Q: What does r2SCAN meta-GGA give for HfNiIr in Cmcm?
A: The ρλ product along the least favorable axis is 12.7 ×10⁻¹⁶ Ω m².